wurtzite AlN (P63mc), interstitial Fe by hybrid DFT (HSE06) => nearest-neighbor Fe-N distance (charge state +3) 2.00 Å, nearest-neighbor Fe-N distance (charge state +2) 2.07 Å, nearest-neighbor Fe-N distance (charge state +1) 2.05 Å, nearest-neighbor Fe-N distance (charge state 0) 2.02 Å